Simulation summary

HSE06-D3(BJ)//r2SCAN+rVV10 run on slab of Ge(111) whose top-layer atoms are each capped with one H, etch step (*Ge)SiH2Cl + HF(g) + H2O(g) → *GeH + H2O(g) + SiH2ClF(g) (HF breaking the last Si-Ge back bond, with H2O as the proton's relay), computational cell spanning 1.25 nm² in the surface plane (remark: r2SCAN+rVV10 missed its lab check on barriers) finished: forward barrier from the adsorbed state = 1.03 eV, barrier height relative to the separated reactants = 0.27 eV, backward barrier from the surface-bound products = 1.45 eV
RPBE//r2SCAN+rVV10 run on pristine Ni(111) surface, reaction MoCl5 → MoCl4* + Cl* (dissociative adsorption), cell cross-section 0.83 nm² parallel to the surface (remark: r2SCAN+rVV10 missed its lab check on barriers) finished: Ea (relative to the adsorbed state) = 0.09 eV, transition state energy with respect to the isolated reactants = -1.54 eV, Ea,rev = 0.01 eV
HSE06-D3(BJ)//r2SCAN+rVV10 run on α-cristobalite SiO2(101) with 4.9 single silanols per nm², reaction O-BMe2* + NH3 → O-BMe(NH2)* + CH4 (co-reactant's ligand exchange; following O-H* + BMe3 → O-BMe2* + CH4; the grafted B is bonded to one O of the surface), 1.63 nm² cell (remark: r2SCAN+rVV10 missed its lab check on barriers) finished: forward barrier from the adsorbed state = 1.65 eV, ETS relative to the separated reactants = 0.62 eV, backward activation energy from the adsorbed product complex = 2.11 eV
HSE06-D3(BJ)//r2SCAN+rVV10 run on (0001) face of beta-Si3N4 carrying 6.0 NH2 and 6.0 NH groups per square nanometer, etch step (*N)2(*NH)SiF + HCl(g) + NH3(g) → (*N)2SiClF···*NH2 + NH3(g) (HCl adding across the Si-N back bond (to *NH), with NH3 as the proton's relay), computational cell spanning 1.50 nm² in the surface plane (remark: r2SCAN+rVV10 missed its lab check on barriers; a higher saddle may lie on the way; a proton is already shared or passed in the adsorbed state; the saddle covers only a later part of the step) finished: forward barrier from the adsorbed state = 2.97 eV
rev-vdW-DF2//r2SCAN+rVV10 run on slab of Si(110) whose top-layer atoms are each capped with one H, etch step (*Si)SiF3 + HCl(g) → *SiH + SiClF3(g) (HCl breaking the last Si-Si back bond; once the site has reacted with 2 HF), computational cell spanning 1.25 nm² in the surface plane (remark: r2SCAN+rVV10 missed its lab check on barriers; a lower path may exist) finished: forward barrier from the adsorbed state = 2.52 eV, barrier height relative to the separated reactants = 2.35 eV